{"compound": "reaction MoCp(CO)2(NO)* → MoCp(CO)2* + NO* on Mo(321) precovered with 10.8 O per nm²", "system": "supercell area of 1.67 nm²", "method": "harmonic transition-state theory on optB88-vdW//rev-vdW-DF2", "remark": "the same calculation in rev-vdW-DF2 missed its lab check on clean surfaces' barriers; may be too fast, as any rise to the separated fragments isn't counted", "log10 of the forward rate coefficient in s⁻¹ at 200 °C": 4.9, "log10 of the forward rate coefficient in s⁻¹ at 300 °C": 6.3, "log10 of the forward rate coefficient in s⁻¹ at 400 °C": 7.3, "log10(s_r) at 300 °C, with s_r the reactive sticking coefficient without blocking by the layer": 0.0}
{"compound": "reaction Rh(C2H4)2(Cp)* → Rh(C2H4)2* + (Cp)* on Rh(211) precovered with 7.9 O per nm²", "system": "supercell area of 1.78 nm²", "method": "harmonic transition-state theory on r2SCAN+rVV10//rev-vdW-DF2", "remark": "the same calculation in rev-vdW-DF2 missed its lab check on clean surfaces' barriers; the layer rearranges into a higher form than its reference, and a lower one may exist; an adsorbate's ring lies on the surface, and has nearly left its metal; an adsorbed state may be short-lived; only an estimate, as no saddle converged; the slab's lower magnetic state isn't used; may be too fast, as any rise to the separated fragments isn't counted", "log10 of the forward rate coefficient in s⁻¹ at 200 °C": 13.0, "log10 of the forward rate coefficient in s⁻¹ at 300 °C": 13.1, "log10 of the forward rate coefficient in s⁻¹ at 400 °C": 13.1}
{"compound": "the reaction Ru(CH2CHCH2)2* + O* → Ru(CH2CHCH2)(CH2CHCH)* + OH* on Ru(0001)", "method": "harmonic transition-state theory on rev-vdW-DF2", "remark": "this method missed its lab check on barriers; a lower path, on which other bonds change too, may exist; the barrier may be far too high, as the path may not begin at the reactant's lowest pose", "log10 of the site-normalized forward rate constant in s⁻¹ at unit coverages, 300 °C": -0.3, "log10 of the site-normalized forward rate constant in s⁻¹ at unit coverages, 400 °C": 1.7, "log10 k_b (s⁻¹ per site, unit coverages) at 300 °C": 0.6}
{"compound": "reaction Ir(C2H4)(acac)* → Ir(acac)* + C2H4* on Ir(100)", "system": "acac: acetylacetonate", "method": "harmonic transition-state theory on RPBE//rev-vdW-DF2", "log10 of the forward rate coefficient in s⁻¹ at 200 °C": -2.1, "log10 of the forward rate coefficient in s⁻¹ at 300 °C": 0.5, "log10 of the forward rate coefficient in s⁻¹ at 400 °C": 2.4, "log10 k_b (s⁻¹ per site, unit coverages) at 300 °C": 2.2}